r2SCAN+rVV10 run on cesium cadmium telluride (Cs6Cd6Te11) (space group P1) finished: theoretical density = 5.13 g/cc, energy relative to the most stable decomposition products = 24 meV/atom, cohesive energy = 2.61 eV atom⁻¹
r2SCAN run on ZrSnO4 (space group P2/c) finished: theoretical density = 6.21 g/cc, energy relative to the most stable decomposition products = 40 meV/atom, cohesive energy = 6.15 eV atom⁻¹
r2SCAN run on scandium silver arsenide (ScAg7As) (space group P4/nmm) finished: theoretical density = 9.04 g/cc, energy relative to the most stable decomposition products = 86 meV/atom, cohesive energy = 3.27 eV atom⁻¹, total DOS at the Fermi energy = 0.28 per eV per atom
r2SCAN+rVV10 run on barium bismuth oxide (Ba3BiO) (space group Pm-3m) finished: theoretical density = 6.67 g/cc, energy relative to the most stable decomposition products = 25 meV/atom, cohesive energy = 4.17 eV atom⁻¹, total DOS at the Fermi energy = 0.53 per eV per atom
revTPSS run on TaV2Si6 (space group C222) finished: theoretical density = 6.36 g/cc, total DOS at the Fermi energy = 0.53 per eV per atom
r2SCAN run on lithium nickel oxide (LiNi7O8) (space group Fm-3m) finished: theoretical density = 6.40 g/cc, energy relative to the most stable decomposition products = 8 meV/atom, cohesive energy = 4.82 eV atom⁻¹, total DOS at the Fermi energy = 0.31 per eV per atom
r2SCAN+rVV10 run on ScAlCO (space group P63mc) finished: theoretical density = 3.59 g/cc, energy relative to the most stable decomposition products = -37 meV/atom, cohesive energy = 6.59 eV atom⁻¹
r2SCAN+D4 run on Zr-Nb compound ZrNb2 (space group Fd-3m) finished: theoretical density = 7.65 g/cc, energy relative to the most stable decomposition products = 61 meV/atom, total DOS at the Fermi energy = 1.83 per eV per atom
r2SCAN run on LaC6O (space group P-3m1) finished: theoretical density = 4.26 g/cc, energy relative to the most stable decomposition products = 15 meV/atom, cohesive energy = 7.35 eV atom⁻¹, total DOS at the Fermi energy = 0.28 per eV per atom
r2SCAN run on actinium gold arsenide (Ac3Au3As4) (space group I-43d) finished: theoretical density = 10.17 g/cc, energy relative to the most stable decomposition products = 61 meV/atom, cohesive energy = 4.26 eV atom⁻¹
r2SCAN+U run on nickel titanium oxide (Ni5Ti3O12) (space group R3) finished: theoretical density = 5.29 g/cc, energy relative to the most stable decomposition products = 32 meV/atom
PBEsol run on lithium beryllium silicide (LiBeSi) (space group P63/mmc) finished: theoretical density = 1.98 g/cc, energy relative to the most stable decomposition products = 117 meV/atom, total DOS at the Fermi energy = 0.22 per eV per atom
r2SCAN run on Nb-W-Mo compound Nb3W2Mo4 (space group P-3m1) finished: theoretical density = 11.63 g/cc, energy relative to the most stable decomposition products = 9 meV/atom, cohesive energy = 6.52 eV atom⁻¹, total DOS at the Fermi energy = 0.45 per eV per atom
r2SCAN+rVV10 run on zinc titanium tin nitride (Zn2TiSnN4) (space group Pmn21) finished: theoretical density = 5.83 g/cc, energy relative to the most stable decomposition products = 14 meV/atom, cohesive energy = 4.48 eV atom⁻¹
r2SCAN run on Cs3Ca2Mo2O8(AsO4) (space group C2/c) finished: theoretical density = 4.18 g/cc, energy relative to the most stable decomposition products = 44 meV/atom, cohesive energy = 5.10 eV atom⁻¹
r2SCAN run on Pt-Ga-Al compound Pt2Ga2Al (space group P3m1) finished: theoretical density = 11.43 g/cc, energy relative to the most stable decomposition products = 33 meV/atom, cohesive energy = 4.92 eV atom⁻¹, total DOS at the Fermi energy = 0.17 per eV per atom